lutetium nitride (space group Fm-3m) | r2SCAN with spin–orbit coupling (remark: The undoped crystal's own electrons and holes change the coefficient by 10 μV/K or more up to 10¹⁹ per cm³ at 300 K, up to 10²⁰ at 600 K and up to 10²⁰ at 900 K, and the second set's often at heavier doping and lower temperature too. Those values, of which some even have their sign reversed, hang on the gap, and on giving electrons and holes the same relaxation time. r2SCAN usually makes a gap too narrow) | undoped carriers of each sign (300 K) 6.5e+17 per cm³ | undoped carriers of each sign (600 K) 9e+18 per cm³ | undoped carriers of each sign (900 K) 2.8e+19 per cm³
Cu2GeSe3 (space group Cc) | r2SCAN with spin–orbit coupling (remark: The undoped crystal's own electrons and holes change the coefficient by 10 μV/K or more up to 10¹⁹ per cm³ at 300 K, up to 10²⁰ at 600 K and up to 10²⁰ at 900 K, and the second set's often at heavier doping and lower temperature too. Those values, of which some even have their sign reversed, hang on the gap, and on giving electrons and holes the same relaxation time. r2SCAN usually makes a gap too narrow. HSE06 gives these bands a gap of 0.42 eV) | undoped carriers of each sign (300 K) 2.2e+18 per cm³ | undoped carriers of each sign (600 K) 1.8e+19 per cm³ | undoped carriers of each sign (900 K) 6.3e+19 per cm³
InTeBr (space group P21/c) | r2SCAN with spin–orbit coupling | undoped carriers of each sign (900 K) 6.8e+14 per cm³
CsAu(NH3) (space group C2/c) | HSE06 with spin–orbit coupling | undoped carriers of each sign (600 K) 3.1e+15 per cm³ | undoped carriers of each sign (900 K) 1.8e+17 per cm³
wurtz-stannite Ag2CdGeS4 | HSE06 with spin–orbit coupling | undoped carriers of each sign (900 K) 7e+14 per cm³
gold phosphide Au2P3 (space group C2/m) | r2SCAN with spin–orbit coupling (remark: The undoped crystal's own electrons and holes change the coefficient by 10 μV/K or more up to 10²⁰ per cm³ at 300 K, up to 10²⁰ at 600 K and up to 10²⁰ at 900 K, and the second set's often at heavier doping and lower temperature too. Those values hang on the overlap, and on giving electrons and holes the same relaxation time. r2SCAN can close a real gap. HSE06 gives these bands no gap) | undoped carriers of each sign (300 K) 3.8e+19 per cm³ | undoped carriers of each sign (600 K) 4.9e+19 per cm³ | undoped carriers of each sign (900 K) 7e+19 per cm³
Cu2ZnSnTe2Se2 (space group Fmm2) | r2SCAN with spin–orbit coupling (remark: The undoped crystal's own electrons and holes change the coefficient by 10 μV/K or more up to 10²⁰ per cm³ at 300 K, up to 10²⁰ at 600 K and up to 10²¹ at 900 K, and the second set's often at heavier doping and lower temperature too. Those values hang on the overlap, and on giving electrons and holes the same relaxation time. r2SCAN can close a real gap. HSE06 gives these bands a gap of 0.19 eV) | undoped carriers of each sign (300 K) 5.2e+19 per cm³ | undoped carriers of each sign (600 K) 7.1e+19 per cm³ | undoped carriers of each sign (900 K) 1.1e+20 per cm³
Ga5P3Se3 (space group Pmm2) | HSE06 with spin–orbit coupling | undoped carriers of each sign (900 K) 2.9e+15 per cm³